Formula; Space group; System; Method; Remark; Result
freestanding (010)-oriented ZrO₂ thin film 6 cation layers thick, cut from the ferroelectric orthorhombic Pca2_1 phase; -; polar axis c, 2×1 cell, bare surfaces, 1 Ge substituting for Zr per 54 Å² cell, dopants in the second cation layer; PBEsol on r2SCAN+rVV10 geometries; the same calculation in r2SCAN+rVV10 missed its lab check; segregation energy from the film's middle (negative if favorable) -0.325 eV per Ge
diffusion of the interstitial C along the coincidence interface of Al3Sc(111) with N-terminated WC-type TaN(0001); -; matched at 1:4 surface cells, rotated by 0°, TaN strained by -1.6% and -1.6%; RPBE; "the same calculation in r2SCAN missed its lab check; an idealized interface"; segregation energy from the same defect in bulk Al3Sc (negative if bound) -0.08 eV
zinc-blende GeSi; F-43m; Sr on Si's site, ordered model, neutral, Sr relaxed off the site, like an interstitial beside a vacancy; HSE06 (partly with r2SCAN force constants) + T-matrix and Boltzmann transport; "the same calculation in r2SCAN missed its lab check; rough, as it's largely extrapolated to long waves; rough, as its electronic state depends on the k-points; the real, disordered material conducts heat much less well; rough, as an atom is too loosely held to be harmonic"; lattice thermal conductivity at 300 K (1e21 defects/cm³) 8.12 W/(m K)
(2×1) O overlayer of 0.5 ML coverage on Mo(110), O in threefold hollows; -; one impact of a neutral 50 eV Ar atom, θ = 0°, impact point 0.1 Å from the topmost atom, O, trajectory 0.10 Å from O sitting 1.1 Å above the top and 1.65 Å from top-level Mo, T = 0 K, depth measured downward from the host's top atom, negative above it; r2SCAN molecular dynamics; one trajectory, not a mean; gain in potential energy (at 633.6 fs) 13.49 eV
bixbyite indium oxide; Ia-3; zinc–zirconium complex (Zn_In–Zr_In), charge +1, spin 1/2, on the In site with 6 O at a mean 2.19 Å and the In site with 6 O at a mean 2.19 Å, about C1 symmetry, nucleus: O with 3 In at 2.17 to 2.27 Å, with the most spin; PBEsol on HSE06 geometries; -; "isotropic ¹⁷O hyperfine coupling a -23.6 MHz; axial ¹⁷O hyperfine coupling b (A∥ = a + 2b) -84.0 MHz; quadrupole coupling eQVzz/h of ¹⁷O -7.37 MHz; net spin on the atom (in its Voronoi cell) 0.572 electrons"
corundum-type gallium oxide; -; sulfur-on-oxygen substitution, charge state q = 0; HSE06 (partly with r2SCAN force constants) + T-matrix; not checked against measurements; lowest resonant phonon-scattering frequency (sharp or broad, from the scattering phase shifts) 3.0 THz
aqueous cleavage of the In-O bond of In(OH)2(H2O)-OZn(OH)(H2O)2 (a cluster model of an oxide of In, Ga, Zn or Sn, such as IGZO or ITO) by H2O2 (keeping its O-O bond); -; microsolvated by 3 extra waters, 1 mol/L etchant, metal binds the entering ligand first; PBE0-D3(BJ)/SMD//B3LYP-D4; "this method missed its lab check; the metal has fewer neighbors than in many solids, so may react far more easily than its film; the metal may hold too few waters; ωB97M-V's barriers on metals are below measured ones; forms with a further bridge, which can be much lower, were left out"; log10 of the Eyring rate per bond in s⁻¹ (25 °C, 1 mol/L of etchant) 6.5
6-atom Sn cluster on the β-Si₃N₄(10-10) surface terminated by 4.5 NH₂ and 4.5 NH per nm²; -; minimum-energy configuration found, non-reacted with the surface; DFT-PBEsol; "the same calculation in r2SCAN+rVV10 missed its lab check; may include a change of the surface itself"; "binding energy per atom against isolated adatoms (positive if bound) 1.68 eV; energy to detach one atom as an isolated adatom 2.06 eV"
pristine Au(111); -; band of the symmetric C-H stretch of CH3 bonded to N (2 modes per cell) at the reacting site after the step SiMe3(NMe2) → SiMe3* + NMe2*, in-plane cell area of 1.2 nm²; DFT-PBEsol; "the real surface's full reconstruction is left out; the product may have lower forms"; mean length of the stretching bonds 1.111 Å
decomposition of chemisorbed or physisorbed SiCl₃CH₃ to surface-bound SiCl₂CH₃ and Cl on Si/Ti-terminated Ti₅Si₃(0001); -; -; r2SCAN+rVV10//rev-vdW-DF2; "not checked against measurements; run without spin, with rev-vdW-DF2's change with spin added; the program warned about an electronic state"; reaction energy (each species adsorbed separately) -3.50 eV
rock-salt magnesium oxide; -; lithium–nitrogen complex (Li_Mg–N_O), most stable geometry for each charge state; DFT-HSE06; "the supercell may bias an open shell's anisotropy; not checked against measurements"; "slope of the formation energy with tensile biaxial strain in the (001) plane (charge -1, Fermi level at the valence band top, minimum over orientations) -53 meV/%; slope of the formation energy with tensile biaxial strain in the (001) plane (charge -1, Fermi level at the valence band top, maximum over orientations) -45 meV/%; slope of the formation energy with tensile strain under uniaxial stress along [110] (charge -1, Fermi level at the valence band top, minimum over orientations) -25 meV/%; slope of the formation energy with tensile strain under uniaxial stress along [110] (charge -1, Fermi level at the valence band top, maximum over orientations) -22 meV/%"
β-Ga₂O₃:Re (C2/m) with [Re] = 1.6×10²¹ cm⁻³ (4.17% of the Ga sites); -; periodic supercell, dopant charge state q = 0, site next to 6 O, undoped r2SCAN cell parameters, site point group m, SOC not included; HSE06 on r2SCAN geometries; not checked against measurements; "theoretical mean energy of the second-lowest majority-spin impurity band in the gap (above the valence band edge) 3.30 eV; theoretical bottom of the second-lowest majority-spin impurity band in the gap (above the valence band edge) 3.25 eV; theoretical top of the second-lowest majority-spin impurity band in the gap (above the valence band edge) 3.33 eV; filling of the second-lowest majority-spin impurity band in the gap 100 %; share on Re of the second-lowest majority-spin impurity band in the gap 82 %; share on Re's neighbors of the second-lowest majority-spin impurity band in the gap 8 %"
IrAl(110) slab with one Sc atom substituted at the Ir site 0.3 Å below its Al/Ir-terminated surface; -; -; rev-vdW-DF2; -; "height of Sc above the clean surface's top atoms 0.25 Å; displacement of Sc from the lattice site 0.50 Å; distance from Sc to the nearest Ir 2.74 Å; distance from Sc to the nearest Al 2.89 Å; Bader charge of Sc 1.38 e; largest displacement of a host atom 0.32 Å"
hexagonal tungsten carbide; P-6m2; vacancy-assisted bismuth migration, on the W sublattice, in a pair with one W vacancy; DFT-r2SCAN; -; "Bader charge of Bi (in the lowest state) 1.01 e; magnetic moment of Bi (in the lowest state) 0 μB; relaxation volume (in the lowest state) 7.1 Å³; shortest Bi-C distance (in the lowest state) 2.39 Å; shortest Bi-W distance (in the lowest state) 2.96 Å"
atomic Cl adsorbate on the Al termination of Al₃Ti(110) after preadsorption of C to an areal density of 8.6 atoms/nm²; -; in-plane cell area 1.4 nm²; r2SCAN+rVV10//rev-vdW-DF2; "the same calculation in rev-vdW-DF2 missed its lab check on clean surfaces; the surface itself rearranges; the layer rearranges into a lower form than its reference; may include a further rebuilding of the surface"; "adsorption energy (negative if bound) -4.78 eV; change in adsorption energy from the clean surface (positive if weaker) -1.04 eV"
Si(110) surface with each topmost Si atom bonded to one H atom; -; "etch step (*Si)SiF3 + HCl(g) → *SiH + SiClF3(g) (HCl breaking the last Si-Si back bond; once the site has reacted with 2 HF), simulation cell of 1.25 nm²"; r2SCAN+rVV10; -; "Si-Cl distance at the transition state (a bond that the reaction forms) 2.31 Å; Si-H distance at the transition state (a bond that the reaction forms) 1.90 Å; Cl-H distance at the transition state (a bond that the reaction breaks) 1.71 Å; Si-Si distance at the transition state (a bond that the reaction breaks) 2.55 Å; lower bound on the transition state's imaginary frequency 904 cm-1"
monoclinic zirconia; P2₁/c; niobium–hydrogen complex (Nb_Zr–Hᵢ), charge -1, spin 1/2, about C1 symmetry, nucleus: Nb with 1 H at 1.77 Å and 7 O at 2.08 to 2.34 Å, part of the defect and with the most spin; r2SCAN on HSE06 geometries; not checked against measurements; quadrupole coupling eQVzz/h of ⁹³Nb -43.0 MHz
monoclinic P21/c HfO₂ co-doped with Sr (3.12%) and Mo (3.12%) on the cation sublattice; -; zero stress, one Hf₃₀SrMoO₆₄ special quasirandom structure (SQS); DFT-HSE06; -; "mean static permittivity (at fixed strain) 18.2; lowest principal static permittivity (at fixed strain) 14.9; middle principal static permittivity (at fixed strain) 18.9; highest principal static permittivity (at fixed strain) 20.8"
I* on Si-terminated tetragonal MoSi₂(112) pre-covered with 6.5 I nm⁻²; -; in-plane cell area 1.24 nm²; optB88-vdW//rev-vdW-DF2; "the same calculation in rev-vdW-DF2 missed its lab check on clean surfaces; the surface itself rearranges; the layer rearranges into a higher form than its reference, and a lower one may exist; the layer has a lower arrangement that the search missed"; "adsorption energy (negative if bound) -1.83 eV; change in adsorption energy from the clean surface (positive if weaker) 0.90 eV"
cubic tungsten; Pm-3n; vacancy-assisted silver migration, on the W sublattice, in a pair with one W vacancy; optB86b-vdW on r2SCAN geometries; not checked against measurements; "migration barrier (in all three dimensions) 2.98 eV; top of the highest hop in which the guest moves (above the lowest guest-vacancy pair) 1.76 eV; solute-vacancy binding energy (positive if they attract) 0.37 eV"
amorphous InGaZnO4 with 6.9 OH per nm²; -; "band of the bend of OH bonded to Ga and In (mixed with the bend of OH bonded to two Zn; the 3rd highest in wavenumber of 3 such; 2 modes per cell) at the reacting site before the step O-H* + O-SiH2(NEt2)* → (O)2SiH2* + HNEt2 (earlier: SiH2(NEt2)2 binds at O-H and loses NEt2 as HNEt2), 1.2 nm² cell"; rev-vdW-DF2; "such values missed their lab check in r2SCAN+rVV10; one small patch, and a learned potential made the glass"; harmonic wavenumber (intensity-weighted mean) 756 cm-1
interstitial H near Si₃N₄ on polar GaN faces; -; depth 2.3 Å in GaN from interface 1 between Ga-face (0001) GaN and Si₃N₄, coordinated by 1 N at q = +1, by 2 Ga at q = -1; DFT-HSE06; "one site in one model; this method missed its lab check"; effective correlation energy U (charge 0) -1.88 eV
HZO; Pc; lanthanum–silicon complex (La_Zr–Si_Hf), polar orthorhombic phase, Hf and Zr in alternate (001) planes, charge 0, spin 1/2, about C1 symmetry, nucleus: Hf with 7 O at 1.99 to 2.25 Å, 1.99 Å from the atom with the most spin; DD-PBE0 on HSE06 geometries; "a lower, rearranged state exists; the isotropic part lacks core polarization"; "isotropic ¹⁷⁷Hf hyperfine coupling a -22.2 MHz; axial ¹⁷⁷Hf hyperfine coupling b (A∥ = a + 2b) -0.64 MHz"
C₂H₄ adsorption on Ge(100)-2×1 with a single Cl on each atom of every dimer; -; 0.78 intact molecules per nm²; rev-vdW-DF2//r2SCAN+rVV10; "not checked against measurements; at best metastable, as a reacted form is lower in r2SCAN+rVV10"; adsorption energy (negative if bound) -0.14 eV